First-principles data

amorphous multicomponent oxide with In, Ga and Zn cations in a mole ratio of 1:2:1, O atom (bonded to 2 Ga and 1 Zn; to 3 Ga without the defect; 2.60 Å from the defect) at an O vacancy holding one H (charge -1; as H on metal; the missing O was bonded to 3 Ga; nearest metals Ga at 1.4 Å, Zn at 2.0 Å, Ga at 2.3 Å, Zn at 3.0 Å and Ga at 3.2 Å)
functional: r²SCAN
remark: such values missed their lab check; a learned potential made the glass; metals trap two of the electrons, and in HSE06 such forms are almost never as stable as charge +1
quadrupole coupling C_Q of ¹⁷O: 4.42 MHz
field-gradient asymmetry η: 0.19